NO adsorbed on the (0001) surface of ruthenium precovered with 1.3 dmbd per nm², 1.59 nm² cell, dmbd: 2,3-dimethylbutadiene
functional: RPBE//rev-vdW-DF2
remark: the same calculation in rev-vdW-DF2 missed its lab check on clean surfaces
adsorption energy (negative if bound): -2.20 eV

diamond (carbon), substitutional Ir (IrC), charge 0, spin 1/2, about C3v symmetry, nucleus: C with 4 C at 1.50 to 1.56 Å and 1 Ir at 2.50 Å, 2.5 Å from the atom with the most spin, mean of 3 alike
functional: r2SCAN on HSE06 geometries
net spin on the atom (in its Voronoi cell): 0.001 electrons

MgZnO2 (space group Pmc21), interstitial F, an ordered alloy
functional: r2SCAN with HSE06 band edges + a polaron self-interaction correction
remark: a lower state may be missing; a charge may not be stable
zero phonon line (electron capture at charge 0): 2.17 eV
relaxation energy (electron capture at charge 0): 1.47 eV
mean phonon energy (electron capture at charge 0): 47 meV
classical barrier to nonradiative capture (electron capture at charge 0): 0.08 eV

2H-tungsten diselenide, Re–H defect pair (Re_W–H_i), 2H polytype, at the measured lattice, charge 0, C2v symmetry, local vibrational mode: the 3rd highest of 3, a bend or wag of H across its bonds to W and W
functional: PBEsol
harmonic wavenumber: 814 cm-1

amorphous Ga2O3, Ga atom (with a share of the trapped electrons; neighbours O at 1.91, 1.91 and 1.94 Å; nearest metal Ga at 2.45 Å; 1.66 Å from the defect) at an O vacancy holding one H (charge -1; as H on metal; the missing O was bonded to 3 Ga; nearest metals Ga at 1.5 Å, Ga at 1.7 Å, Ga at 2.0 Å, Ga at 3.1 Å and Ga at 3.3 Å)
functional: r2SCAN
remark: not checked against measurements; a learned potential made the glass; metals trap two of the electrons; without the cell's charged background, about 0.2 eV higher per unit of positive charge; with the core hole its sign may differ
initial-state Ga 1s binding-energy shift (relative to its element's mean in the defect-free film): -0.30 eV
initial-state Ga 1s binding-energy shift (relative to the same atom without the defect): -0.15 eV

hydroxylated bixbyite In2O3(111), OH_br density = 3.4 nm⁻² (br = bridging), reaction O-H* + Sn(OMe)4 → O-Sn(OMe)3* + MeOH (first ligand exchange), surface cell area 1.78 nm²
functional: r2SCAN+rVV10
remark: the saddle may be that of another motion
zero-point correction to the activation barrier (from the adsorbed state): 0.01 eV
zero-point correction to the transition-state energy (relative to the separated reactants): 0.07 eV

α-cristobalite SiO2(101) slab with single (Q3) silanols at a coverage of 4.9 nm⁻², C atom (in C5HCuF6O2; bonded to O and 2 C; one of 2 alike) of the adsorbed product of the step O-H* + Cu(hfac)2 → O-Cu(hfac)* + Hhfac, coverage 0.61 × 10¹⁴ cm⁻²
functional: r2SCAN on r2SCAN+rVV10 geometries
remark: the product may have lower forms; less sure, as electrons probably drifted into a level that the hole pulls down
Bader charge of C (with the core hole, counting its charge): -0.25 e
adsorbate's gain of Bader electrons with the core hole (which overstates the charge transfer): 0.27

hydroxylated (-111) facet of m-HfO2 bearing 2.3 terminal and 2.3 bridging OH groups plus 2.3 adsorbed H2O per nm², C atom (bonded to H and 2 C, and to Hf of the surface) of intact adsorbed hexafluoroacetylacetone (enol), coverage 0.76 × 10¹⁴ cm⁻²
functional: r2SCAN ΔSCF on r2SCAN+rVV10 geometries
remark: its lab check passed, but had no case like this; at best metastable, as a reacted form is lower; a bond of the surface opens
core-level C 1s binding energy (from the vacuum level of the adsorbate-free surface, calibrated to one measured line): 289.06 eV

diamond cubic silicon, Bi–C defect pair (Bi_Si–C_i), lowest-energy configuration for each charge state
functional: HSE06
lowest principal value of the elastic dipole (positive if it expands the crystal) (charge +1, Fermi level at the valence band top): 5.9 eV
middle principal value of the elastic dipole (positive if it expands the crystal) (charge +1, Fermi level at the valence band top): 13.7 eV
highest principal value of the elastic dipole (positive if it expands the crystal) (charge +1, Fermi level at the valence band top): 24.9 eV

Cl2 on bare C-type (bixbyite) Y2O3(111), coverage 0.52 per nm², reacted: split into Cl (on O) and Cl (on Y), 1 Cl-Cl bond opened
functional: HSE06-D3//r2SCAN+rVV10
remark: not checked against measurements; other products may be lower
reactive adsorption energy from the gas (negative if exothermic): -2.90 eV

Ni(CO)4* → Ni(CO)3* + CO* on Si-terminated NiSi2(111) with 5.2 CO nm⁻² preadsorbed, 1.15 nm² surface supercell
functional: harmonic transition-state theory on optB88-vdW//rev-vdW-DF2
remark: the same calculation in rev-vdW-DF2 missed its lab check on clean surfaces' barriers; the surface itself rearranges; may be too fast, as any rise to the separated fragments isn't counted
log10 of the forward rate constant in s⁻¹ (200 °C): 6.2
log10 of the forward rate constant in s⁻¹ (300 °C): 7.1
log10 of the forward rate constant in s⁻¹ (400 °C): 7.7

zinc-blende SiGe (space group F-43m), vanadium (V, which isn't a vacancy) on Si's site, an ordered alloy, charge -1, spin 1, about Td symmetry, nucleus: Si with 4 Ge at 2.39 to 2.41 Å, 3.94 Å from the atom with the most spin, mean of 12 alike
functional: HSE06
remark: the isotropic part lacks core polarization
principal ²⁹Si hyperfine value (smallest in size): -7.19 MHz
principal ²⁹Si hyperfine value (middle in size): -7.22 MHz
principal ²⁹Si hyperfine value (largest in size): -8.16 MHz

Sc–Fe pair (neutral atoms, isolated), energies in the center-of-mass system, collision at zero impact parameter, lowest state found
functional: scalar-relativistic CCSD(T)
remark: not checked against measurements; less sure, as one determinant describes the pair poorly
distance of closest approach (at 1 eV): 1.556 Å

reaction SiH3CH3* → CH3* + SiH3* on Si-terminated Mo3Si(110) precovered with 3.7 PF3 per nm², 1.35 nm² surface supercell
functional: harmonic transition-state theory on r2SCAN+rVV10//rev-vdW-DF2
remark: the same calculation in rev-vdW-DF2 missed its lab check on clean surfaces' barriers; the layer rearranges into a higher form than its reference, and a lower one may exist
log10 of the forward rate constant in s⁻¹ (200 °C): 0.6
log10 of the forward rate constant in s⁻¹ (300 °C): 2.7
log10 of the forward rate constant in s⁻¹ (400 °C): 4.2
log10 of the backward rate constant in s⁻¹ (300 °C, per site at unit coverages): 5.3
log10 of the reaction probability per collision from the gas (300 °C, if the layer doesn't block it): -5.5

oxygen interstitial (O_i) in amorphous In-Ga oxide with In:Ga = 3:1, Fermi energy at E_C, chemical potential set by ½O2
functional: HSE06 (relaxed in HSE06)
remark: a learned potential made the glass; not checked against measurements, and a related check on crystals missed
standard deviation over sites of the formation energy (charge 0): 0.16 eV

the reaction SiH2Cl2* → SiH2Cl* + Cl* on Si-terminated MnP-type RhSi(011) (axes b < a < c) precovered with 10.1 F per nm², 1.58 nm² cell
functional: RPBE//rev-vdW-DF2
remark: the surface itself rearranges; the layer rearranges into a lower form than its reference; the layer has a lower arrangement that the search missed; counts from the reactant's rearranged layer; the top may be too high, as its layer is in a higher form than the reactant's; may include a further rebuilding of the surface; only an estimate, as no saddle converged; the reactant is unbound in this method, so this means little
activation barrier from the adsorbed reactant: 1.24 eV

ZrSi2 (zirconium disilicide) (space group Cmcm, no. 63), Ta-on-Zr substitution (TaZr)
functional: r2SCAN
Bader charge of Ta: 1.07 e
magnetic moment of Ta: 0 μB
relaxation volume: -6.3 Å³
shortest Ta-Si distance: 2.68 Å

GaAs (space group F-43m), Al on Ga's site at the As core of the 30° Shockley partial, Burgers vector 1/6⟨112⟩, line along ⟨110⟩, glide plane (111), core structure: glide set, with its core atoms paired along the line, one defect per 16.0 Å of line
functional: HSE06 on r2SCAN geometries
remark: the same calculation in r2SCAN missed its lab check in Si
binding energy to the dislocation (positive if they attract, Fermi level 0.12 eV above the valence band): 0.01 eV
binding energy to the dislocation (positive if they attract, Fermi level 0.93 eV above the valence band): 0.04 eV

indium gallium oxide (amorphous, 1 In per 5 Ga), O atom (bonded to 3 Ga; 3.31 Å from the defect) at an O vacancy (charge 0; the missing O was bonded to 1 In and 2 Ga; nearest metals Ga at 1.4 Å, In at 1.7 Å, Ga at 2.6 Å, Ga at 3.5 Å and Ga at 3.5 Å)
functional: r2SCAN
remark: such values missed their lab check; a learned potential made the glass; includes a lasting rearrangement of the glass
quadrupole coupling C_Q of ¹⁷O: 5.02 MHz
field-gradient asymmetry η: 0.55

HfSiO4 (hafnium silicate) (space group I41/amd, no. 141), Sb-on-Hf substitution (SbHf), charge -2, spin 1/2, about D2d symmetry, nucleus: O with 1 Si at 1.65 Å and 2 Hf at 2.08 to 2.21 Å, 4.31 Å from the atom with the most spin, mean of 4 alike
functional: HSE06
remark: this charge is never the stable one
principal ¹⁷O hyperfine value (smallest in size): -2.76 MHz
principal ¹⁷O hyperfine value (middle in size): -2.78 MHz
principal ¹⁷O hyperfine value (largest in size): -3.80 MHz
core-polarization part of the isotropic ¹⁷O hyperfine coupling: 0.08 MHz

a-InGaZnO (In:Ga:Zn = 3:1:1), O atom (bonded to 3 In; to 4 In without the defect; 2.84 Å from the defect) at an O vacancy with one H 3.9 Å away (charge +1; as H on metal; the missing O was bonded to 1 In and 3 Zn; the metals nearest to the vacant site are Zn at 2.0 Å, Zn at 2.1 Å, Zn at 2.4 Å, In at 2.5 Å and In at 3.0 Å)
functional: r2SCAN
remark: such values missed their lab check; a learned potential made the glass
quadrupole coupling C_Q of ¹⁷O: 4.56 MHz
field-gradient asymmetry η: 0.23

N at the coincidence interface of Mo(001) with TiN(001), one solute atom per 0.79 nm², matched at 8:9 surface cells, rotated by 45°, TiN strained by -0.7% and -0.7%
functional: r2SCAN
remark: this method missed its lab check; an idealized interface, with no sites tried inside the TiN
Rice-Wang change in the work of separation per solute atom (negative if embrittling) (solute on the Mo fracture surface): -1.21 eV
change in the work of separation per area (solute on the Mo fracture surface): -0.24 J/m²

third intermediate in the aqueous cleavage of the Si-O bond of Si(CH3)(OH)2-OSi(OH)3 (a cluster model of a low-k organosilicate) by HF2⁻ with NH4⁺, 3 further explicit waters, etchant at 1 mol/L, its parts already together, associative path; at this point: adduct
functional: B3LYP-D4/C-PCM
Si-O distance (bond to the leaving group): 2.007 Å
Si-F distance (new bond): 1.704 Å
angle between the new bond and the bond to the leaving group: 174 degrees

indium gallium oxide (amorphous, 2 In per 1 Ga), 24 Ga atoms, defect-free, melt-quenched sample 6
functional: r2SCAN
remark: such values missed their lab check; a learned potential made the glass
mean size of the quadrupole coupling C_Q of ⁷¹Ga (over all): 16.8 MHz
mean size of the quadrupole coupling C_Q of ⁷¹Ga (over the 11 bonded to 4 O): 18.5 MHz
mean size of the quadrupole coupling C_Q of ⁷¹Ga (over the 12 bonded to 5 O): 15.2 MHz